## Ga4AlBP6 (P3m1)
GGA-PBEsol results
formation energy from the elements: -0.31 eV per atom